Calculated properties

RuAl2 [#139] was studied in r2SCAN+rVV10, where its net spin moment equals 0.00 μB/atom.
Within r2SCAN+rVV10, BaPb3Cl8 [#6] is found to have a mean atomic volume of 26.6 Å³/atom.
LiGe [#88] was studied in r2SCAN meta-GGA, where its density ρ equals 3.87 g/cm³, its formation energy with respect to competing phases equals -21 meV atom⁻¹, its cohesive energy equals 3.03 eV per atom and its density of states at the Fermi energy equals 0.06 per eV per atom. Measurements on it find a density of 3.75 g/cm³.
titanium oxide sulfate (TiO(SO4)) [#9] was studied in r2SCAN+D4, where its static relative permittivity equals 11.6.
Nb13Pt3 [#202] was studied in r2SCAN meta-GGA, where its density ρ equals 10.60 g/cm³, its formation energy with respect to competing phases equals -28 meV atom⁻¹, its cohesive energy equals 6.66 eV per atom and its density of states at the Fermi energy equals 0.80 per eV per atom.
Within phonons alone in r2SCAN, at 300 K, A15 V3Ir is found to have an electronic mean free path ℓ at room temperature calculated with r²SCAN of 8.4 nm.
BiPoI [#166] was studied in r2SCAN+rVV10, where its density ρ equals 7.57 g/cm³, its formation energy with respect to competing phases equals 11 meV atom⁻¹ and its cohesive energy equals 2.48 eV per atom.
Within r2SCAN+rVV10, Hg5As2I4 [#9] is found to have a m*_DOS,e of 0.13 m0, an electron effective mass in the lightest direction of 0.12 m0, an effective electron mass m_n* in the direction of largest mass of 0.14 m0, a splitting between the lowest and next conduction bands at the conduction band minimum of 1.50 eV, a hole density-of-states effective mass of 5.71 m0 and a lowest hole effective mass in any crystal direction of 2.17 m0.
B2 ScMg [#221] was studied in PBEsol with the coupling to phonons, where its electronic specific heat coefficient γ equals 8.54 mJ/(mol K²).
Within r2SCAN meta-GGA, Sr3Au2Te2 [#166] is found to have a spin polarization of the current (negative for minority spin) of 0.0 %, a lowest Drude plasma frequency in any crystal direction of 0.02 eV, a maximum plasma frequency over all directions of 2.42 eV, a product of bulk resistivity and electron mean free path of 111.1 10⁻¹⁶ Ω m², a resistivity–mean free path product along the most favorable axis of 74.0 10⁻¹⁶ Ω m² and a v_F of 8.65 10⁵ m/s.
Within r2SCAN meta-GGA, Al3BS6 [#5] is found to have a formation energy from the elements of -0.97 eV per atom.
Within r2SCAN+rVV10, averaged at 300 K, In3I2Cl [#63] is found to have a direction-averaged hole mass of 0.29 m0.
Cs2TiOF4 [#129] was studied in HSE06 hybrid DFT, where its computed E_g^dir equals 6.06 eV.
Within HSE06 hybrid DFT, Cs2SiP2 [#72] is found to have a computed band gap E_g of 2.04 eV.
cubic CuTi2S4 was studied in r2SCAN meta-GGA, where its largest site-resolved magnetic moment equals 0.31 Bohr magnetons, its net magnetization equals 0.07 T, its Fermi-level spin polarization magnitude equals 55 % and its energy by which FM order is favored over the best competing order equals 7 meV per magnetic atom.
Within linear response in r2SCAN, La5DyAl2 [#11] is found to have an EPC constant λ of 0.93.